Computed values

r²SCAN+rVV10 predicts that the band of the Si-O stretch of O bonded to Hf and Si (one mode per cell) at the reacting site after the step O-H* + HfCp(NMe2)3 → O-Hf(NMe2)3* + CpH on OH-terminated α-cristobalite SiO<sub>2</sub>(101) with 4.9 single Si-OH groups per nm² (computational cell 1.6 nm² in area) (remark: not checked against measurements; the product may have lower forms) has an out-of-plane IR intensity per cell of 290 km/mol.